DFT results

a mean-field microkinetic model on RPBE//rev-vdW-DF2 (worse than guessing on published processes) run on thermal ALD of RhSi on Si-terminated MnP-type RhSi(011) (axes b < a < c) from Rh(Me-amd)(CO)2, then SiH3Cl, doses: 10 Pa for 2 s then 100 Pa for 10 s, with 5 s purges, Me-amd: N,N'-dimethylacetamidinate (remark: this model missed its lab check; growth from the precursor alone may be false; the precursor already loosens a ligand as it lands; the model has no sink for the precursor's carbon, so any that stays limits growth; some by-products' volatility is assumed; no growth of RhSi, with solid Si3N4 favoured; that may be false, as this functional puts deposition too far uphill; not yet steady) finished: net Rh gain per ALD cycle at a substrate temperature of 100 °C = 0.011 atoms/nm², net Si gain per ALD cycle at a substrate temperature of 100 °C = 0.00 atoms/nm²
a mean-field microkinetic model on optB88-vdW//rev-vdW-DF2 (worse than guessing on published processes) run on three-step thermal Rh ALD on Rh(111) (Rh(acac)(COD) → HI → H₂), doses: 10 Pa for 2 s then 100 Pa for 10 s then 100 Pa for 10 s, with 5 s purges, acac: acetylacetonate, cod: 1,5-cyclooctadiene (remark: this model missed its lab check; the model has no sink for the precursor's carbon, so any that stays limits growth; no growth of Rh, with solid C favoured; that may be false, as this functional puts deposition too far uphill) finished: net Rh gain per ALD cycle at a substrate temperature of 200 °C = 0.00 atoms/nm²